We ran optB88-vdW//r²SCAN+rVV10 on 2,2,6,6-tetramethyl-3,5-heptanedione (enol) adsorbed on bare Mo(110) (1.54 nm² cell) (remark: not checked against measurements) and found that its non-dissociative adsorption energy (negative if bound) is -2.73 eV.
We ran DD-r²SCAN on interstitial B in 4H-SiC in P63mc (net spin 0 μB at charge +3 and 1 μB at charge +2, in a metastable form at charge +3) (remark: such values missed their lab check) and found that its Franck–Condon energy E_FC in final charge state +3, from the ground-state geometry of initial charge state +2 is 0.57 eV, its Huang-Rhys parameter for charge state +3, from the relaxed geometry of charge state +2 is 7.0, its effective phonon energy at charge +3, +3/+2 configuration coordinate is 76 meV, its Franck–Condon energy E_FC in final charge state +2, from the ground-state geometry of initial charge state +3 is 0.52 eV, its Huang-Rhys parameter for charge state +2, from the relaxed geometry of charge state +3 is 6.6 and its effective phonon energy at charge +2, +3/+2 configuration coordinate is 73 meV.
We ran transition-state theory on r²SCAN+rVV10 on the reaction [C2H5O]* + Ru(chd)(CO)3 → [C2H5O]Ru(chd)(CO)2* + CO (Ru(chd)(CO)3 = tricarbonyl(1,3-cyclohexadiene)ruthenium) at a full inhibitor layer of ethanol (bound by EtOH → C2H5O* + ½ H2; 5.7 per nm²), less one molecule per cell, on clean ruthenium (0001) surface (lateral cell area 1.57 nm², under 10 Pa of gas) (remark: not checked against measurements; from a constrained structure, not a true saddle; the top may be a constrained point on the way into the layer; with estimated vibrations) and found that its log10 of the frequency factor for reaction of the adsorbed molecule in s⁻¹ at 250 °C is 12.1 and its base-10 logarithm of the unimolecular rate constant from the adsorbed state in s⁻¹ at 250 °C is 2.2.
We ran DFT (r2SCAN) on Al on Ga's site in InGaZnO4 in P2/m (with its cations ordered, in its lowest form at each charge) (remark: not checked against measurements) and found that its relaxation volume ΔV_rel of the 0 charge state is -3.4 Å^3, its slope of the defect formation energy versus biaxial strain in the (001) plane (tensile positive) for charge state 0 is 24 meV/% and its strain derivative of the defect formation energy under uniaxial tension along [100], charge state 0 is 7 meV/%.
We ran rev-vdW-DF2 on Al(dmap)Cl adsorbed on Al/Ni-terminated NiAl(110) (dmap: 1-dimethylamino-2-propoxide) (remark: this method missed its lab check) and found that its formation energy (against Al(s), CH4(g), H2O(g), NH3(g), HCl(g) and H2(g)) is -0.03 eV.
We ran ωB97M-V//ωB97X-D3(BJ) on the reactant complex of the gas-phase reaction MoO2Br2 + Si(OCH3)(OSiH3)3 → MoO2(CH3O)Br + SiBr(OSiH3)3 (singlet; second reactant: a molecular model of a methoxy group; surface modeled: silica) (remark: not checked against measurements) and found that its enthalpy change from the free reactants at 298 K is -55.5 kJ mol⁻¹.
When TiO2 in its anatase form (single-domain I41/amd film, (001) orientation, biaxial strain of -2%, a ≤ b along the ideal anatase axes, fixed cell at 0 K) is calculated with r²SCAN+rVV10 with PBEsol's Born charges and ε∞ (remark: this method missed its lab check), the orientationally averaged static dielectric constant is 35.8, the zero-frequency dielectric constant for E ⊥ film plane is 27.4, the static κ along the a axis is 40.0, the static permittivity ε_b is 40.0 and the zero-frequency relative permittivity for E ∥ c is 27.4.
When an O atom (of a hydroxyl; neighbours Zn at 2.04 Å (which has 4 O), In at 2.21 Å (6 O), In at 2.25 Å (6 O); H at 1.008 Å; 1.01 Å from the defect) at interstitial H (charge +1; as a hydroxyl; nearest metals In at 2.3 Å, Zn at 2.5 Å, In at 2.6 Å, In at 2.6 Å and In at 2.9 Å) in amorphous In-Zn oxide (In:Zn = 1:1) is calculated with DFT (r2SCAN) (remark: not checked against measurements; a learned potential made the glass; without the cell's charged background, about 0.2 eV higher per unit of positive charge; with the core hole its sign may differ), the O 1s binding energy shift in the initial-state approximation, relative to the O mean in the pristine film is 0.94 eV and the initial-state O 1s core-level binding energy shift relative to the same atom in the defect-free structure is 1.18 eV.
When an O atom (neighbours Ga at 1.79 Å (which has 3 O), Ga at 1.92 Å (5 O), Ga at 2.02 Å (5 O); 3.16 Å from the defect) at an O vacancy holding one H (charge 0; as H on metal; the missing O was bonded to 2 Ga and 1 Zn; nearest metals Ga at 1.8 Å, Ga at 2.0 Å, Zn at 2.4 Å, Ga at 3.1 Å and Ga at 3.1 Å) in amorphous gallium-zinc oxide (5:1 Ga:Zn) is calculated with DFT (r2SCAN) (remark: a learned potential made the glass; this form is never the stable one in HSE06), the integrated s spin density within the atom's PAW sphere is 0.004 electrons and the atomic p spin population (PAW sphere) is 0.084 electrons.
We ran HSE06 on r²SCAN+rVV10 geometries on a substrate-free HfO2 film 6 cation layers thick, cut parallel to the (110) plane of the tetragonal P42/nmc crystal (Miller indices refer to a 3.6 × 3.6 × 5.2 Å cell, 1 O per 26 Å² cell on each surface replaced by 2 Cl each) (remark: not checked against measurements; the film left that phase as it relaxed, and what it became depends on the search) and found that its surface excess energy per unit area, averaged over the top and bottom surfaces and referenced to the crystal and free HCl and H2O at 0 K is 0.600 J/m^2, its excess energy over the bulk monoclinic (P21/c) polymorph and free HCl and H2O molecules at 0 K is 317.0 meV per cation and its abs. face-to-face vacuum-level offset is 0.00 eV.
We ran HSE06 + Boltzmann transport with a constant relaxation time on sudburyite (palladium monoantimonide) (r2SCAN-relaxed structure) (remark: the same calculation in r2SCAN missed its lab check on Hall coefficients for a constant mean free path) and found that its 295 K ordinary Hall coeff. (low field, B along a, − for electrons, + for holes) is 0.189 ×10⁻¹⁰ m³/C, its R_H (ordinary, B → 0, B ∥ c, T = 295 K, negative if electron-like) is -1.04 ×10⁻¹⁰ m³/C and its direction-averaged ordinary low-field Hall coefficient R_H at 295 K (negative for electrons) is -0.222 ×10⁻¹⁰ m³/C.
When Ag substitutional at the S site of freestanding single-layer 2H-WS2 is calculated with rev-vdW-DF2 (remark: such values missed their lab check), the (+1/0) thermodynamic transition level above the valence band edge is 0.69 eV, the (+1/0) thermodynamic transition level below the conduction band edge is 1.18 eV, the CTL (+1/0) w.r.t. vacuum is -5.24 eV, the (0/-1) thermodynamic transition level above the valence band edge is 1.77 eV, the (0/-1) thermodynamic transition level below the conduction band edge is 0.09 eV and the CTL (0/-1) w.r.t. vacuum is -4.16 eV.
We ran rev-vdW-DF2 on conversion of surface-bound cyclo[CH(O)CHCH2CHCHCH] to cyclo[CCH(O)CHCHCHCH2] by O adatoms, with OH* as co-product, on Rh(211) (remark: not checked against measurements) and found that its ΔE of reaction with adsorbates at infinite separation is -0.44 eV.
When HfO2 in the monoclinic P21/c structure, Sn content 3.12% of cation sites, uncompensated oxygen-vacancy content 3.12% of oxygen sites (0 GPa, Hf31SnO62 quasirandom supercell, single configuration) is calculated with r²SCAN+rVV10 (remark: not checked against measurements), the mean static relative permittivity at constant strain is 17.6, the orientationally averaged ε_∞ is 4.80, the smallest principal component of the clamped static dielectric tensor is 14.7, the median principal value of the static relative permittivity tensor, constant strain is 18.4 and the highest principal component of the static clamped-strain permittivity is 19.7.
When heavily Al-doped Si3Ge (P-4m2) with 0.694% substitution on the Si sublattice (2.5×10²⁰ cm⁻³) (ordered alloy, periodic array of neutral dopants, site beside 2 Si and 2 Ge, at the undoped r2SCAN lattice, site symmetry mm2, no spin-orbit coupling) is calculated with LAK on r²SCAN geometries (remark: not checked against measurements; another form is close in energy, and other methods may prefer it), the number of free holes per dopant atom is 1.
We ran r²SCAN-D4//PBE0-D3(BJ) on the gas-phase reaction SiHMe(OEt)2 → SiH2Me(OEt) + MeCHO (remark: not checked against measurements) and found that its enthalpy of activation at 298 K (one step) is 258.6 kJ mol⁻¹.
When the elementary step Al(CH3O)I* + * → Al(CH3O)* + I* on Al3Ta(110) with Al termination is calculated with harmonic transition-state theory on r²SCAN+rVV10//rev-vdW-DF2 (remark: the same calculation in rev-vdW-DF2 missed its lab check on barriers; the surface itself rearranges), the log10 k_fwd (s⁻¹) at 200 °C is 1.5, the log10 k_fwd (s⁻¹) at 300 °C is 3.4 and the log10 k_fwd (s⁻¹) at 400 °C is 4.7.
We ran ωB97X-D3(BJ) on gaseous InHEt⁻ (singlet, anion of: ethylhydridoindium) and found that its In(center)–H(ligand) distance is 1.892 Å, its In(center)–C(ligand) distance is 2.283 Å and its C–In–H valence angle is 93 deg.
When an amorphous mixed oxide of indium, gallium and zinc in the atomic proportions 2:1:1 (defect-free, melt-quenched sample 3) is calculated with HSE06 ΔSCF on r²SCAN geometries (remark: such values missed their lab check; a learned potential made the glass), the change in the average core-level separation E_b(O 1s) − E_b(In 3d) compared with the In2O3 crystal is -0.04 eV, the change in the mean core-level separation E_b(O 1s) − E_b(Ga 2p) compared with the β-Ga2O3 crystal is -0.43 eV and the change in the average core-level separation E_b(O 1s) − E_b(Zn 2p) compared with the ZnO crystal is -0.49 eV.
We ran HISS on Ni on Al's site in wurtzite AlN in P63mc (net spin 2 μB at charge -1 and 1 μB at charge -2) (remark: such values missed their lab check) and found that its Franck–Condon energy E_FC in final charge state -1, from the ground-state geometry of initial charge state -2 is 0.73 eV, its Huang-Rhys parameter for charge state -1, from the relaxed geometry of charge state -2 is 11, its effective phonon energy at charge -1, -1/-2 configuration coordinate is 59 meV, its Franck–Condon energy E_FC in final charge state -2, from the ground-state geometry of initial charge state -1 is 0.68 eV, its Huang-Rhys parameter for charge state -2, from the relaxed geometry of charge state -1 is 11 and its effective phonon energy at charge -2, -1/-2 configuration coordinate is 54 meV.
We ran r²SCAN+rVV10 on the reaction Hf(NMe2)4 → C8H23HfN4* + H* (by C-H scission; Hf(NMe2)4 = tetrakis(dimethylamido)hafnium) at a full inhibitor layer of 1,2-ethanedithiol (bound by ethanedithiol → C2H4* + 2 S* + H2; 2.0 per nm²), less one molecule per cell, on clean tungsten (110) surface (slab cell with a surface area of 1.48 nm²) and found that its d_TS(C–H), reacting atoms is 1.54 Å, its d_TS(H–W), reacting atoms is 2.00 Å and its d_TS(C–W), reacting atoms is 3.42 Å.
We ran DFT-PBEsol on TiO2 in the rutile structure with Ti partially replaced by Al and Ta (1 and 1, respectively, in 8 formula units) (epitaxial (110) film at a biaxial strain of -2%, most stable of the arrangements tested, Cm phase) (remark: not checked against measurements; for one orientation of the dopants) and found that its deformation energy vs. the unstressed lattice is 45.2 meV per formula unit and its ⟨σ_∥⟩ (tension positive) is -11.9 GPa.
We ran LAK on r²SCAN geometries on a Ga atom (bonded to 5 O; 3.48 Å from the defect) at an O vacancy holding one H (charge +1; as H on metal; the missing O was bonded to 3 Ga; nearest metals Ga at 1.7 Å, Ga at 2.0 Å, Ga at 2.7 Å, Zn at 3.2 Å and Zn at 3.2 Å) in amorphous gallium-zinc oxide (1:1 Ga:Zn) (remark: such values missed their lab check; a learned potential made the glass) and found that its ⁷¹Ga quadrupolar coupling constant C_Q is 22.3 MHz.
We ran HSE06 on r²SCAN geometries on a Ga atom (neighbours O at 1.82, 1.82 and 1.82 Å; nearest metal Zn at 2.97 Å; 1.83 Å from the defect) with the most spin in its sphere at an O vacancy (charge +1; the missing O was bonded to 1 Ga and 3 Zn; nearest metals Ga at 1.8 Å, Zn at 1.9 Å, Zn at 2.3 Å, Zn at 2.7 Å and Zn at 3.0 Å) in amorphous mixed oxide of indium, gallium and zinc in the atomic proportions 1:3:6 (remark: a learned potential made the glass; this form is never the stable one in HSE06) and found that its integrated s spin density within the atom's PAW sphere is 0.058 electrons, its atomic p spin population (PAW sphere) is 0.089 electrons and its n_d↑ − n_d↓ in the atom's PAW sphere is 0.013 electrons.
When polar o-Hf0.5Zr0.5O2 with 3.12% of the cations replaced by Ca and 1.56% of the O sites left vacant as compensation (biaxially strained (-3%) (111) film, single Zr16Hf15CaO63 SQS, coherent polarization reversal through the tetragonal structure) is calculated with DFT (r2SCAN) (remark: the same calculation in r2SCAN+rVV10 missed its lab check; real films switch at far lower fields), the ideal coercive field from the steepest point of the switching energy profile, forward is 13.4 MV/cm and the homogeneous-switching coercive field from the path's steepest slope, backward is 11.5 MV/cm.
When thermal ALD of Al3Sc on Al/Sc-terminated Al3Sc(111) from Sc(Me-amd)Cp2, then Al(CH3)3 (doses: 10 Pa for 2 s then 100 Pa for 10 s, with 5 s purges, Me-amd: N,N'-dimethylacetamidinate) is calculated with a mean-field microkinetic model on RPBE//rev-vdW-DF2 (worse than guessing on published processes) (remark: this model missed its lab check; the model has no sink for the precursor's carbon, so any that stays limits growth; no growth of Al3Sc; that may be false, as this functional puts deposition too far uphill), the net Al gain per ALD cycle at a substrate temperature of 100 °C is 0.00 atoms/nm² and the net Sc gain per ALD cycle at a substrate temperature of 100 °C is 0.00 atoms/nm².
We ran B2GP-PLYP-D3(BJ)//ωB97X-D3(BJ) on the gas-phase electron-impact dissociative ionization MgCl(NH2) + e⁻ → NH2⁺ + MgCl + 2e⁻ (remark: not checked against measurements) and found that its thermochemical threshold at 0 K is 14.56 eV.
We ran DFT-PBEsol on rock salt GaN with In on 4.17% of the cation sites (stress-free, one quasi-random Ga46In2N48 cell) (remark: the same calculation in r2SCAN+rVV10 missed its lab check) and found that its total energy difference with respect to the wurtzite phase is 847.7 meV per formula unit.
We ran DFT (r2SCAN) on the •C≡Si3 defect near the SiO2/4H-SiC(1-100) interface (0.2 Å into the 4H-SiC from interface 1, total charge 0, reaction: C• + H2 → C-H + H) (remark: one path at one site in one model; only H's modes are counted; the same calculation in HSE06 missed its lab check) and found that its vibrational zero-point term in the forward activation barrier for ¹H is -0.080 eV, its ZPE correction to the forward barrier (D) is -0.056 eV, its zero-point energy correction to the reverse barrier for hydrogen is -0.065 eV, its zero-point vibrational energy correction to the reverse activation barrier, deuterium isotope is -0.046 eV, its zero-point vibrational energy (ZPVE) correction to the energy of reaction, with H is -0.014 eV and its reaction ZPE change, products minus reactants, with D is -0.010 eV.
When a C atom (bonded to N and 3 C; C-N 1.50 Å, C-C 1.52 to 1.53 Å) of intact adsorbed W(NtBu)2(NMe2)2 on Al2O3(0001) (α phase, clean surface) (areal coverage of 0.73 per square nanometer) is calculated with HSE06 ΔSCF on r²SCAN+rVV10 geometries (remark: not checked against measurements), the core-level C 1s binding-energy shift (relative to C bonded to N and 3 C in gaseous W(NtBu)2(NMe2)2) is 0.31 eV.
We ran DFT (r2SCAN) on Mo on Li's site in ferroelectric LiNbO3 in R3c (remark: the spin is unsure) and found that its unpaired-electron count n_unp at a net charge of +5 is 0.0, its unpaired-electron count n_unp at a net charge of +4 is 1, its unpaired-electron count n_unp at a net charge of +3 is 2, its unpaired-electron count n_unp at a net charge of +2 is 3, its unpaired-electron count n_unp at a net charge of +1 is 2 and its unpaired-electron count n_unp at a net charge of -1 is 0.0.
We ran HSE06 (partly with r²SCAN force constants) + T-matrix and Boltzmann transport on the B_i defect in wurtzite gallium(III) nitride (charge state +3, free-carrier scattering neglected, defect concentration 1 × 10²⁰ cm⁻³, directionally averaged) (remark: the same calculation in r2SCAN missed its lab check on dopants that give free carriers; the defect's scattering is probably a little low; from a small supercell, whose images affect the defect strongly) and found that its lattice thermal conductivity at 300 K with a boundary scattering length of 20 nm is 13.6 W/m-K, its lattice thermal conductivity at 300 K with a boundary scattering length of 100 nm is 24.4 W/m-K and its lattice thermal conductivity at 300 K with a boundary scattering length of 1000 nm is 36.8 W/m-K.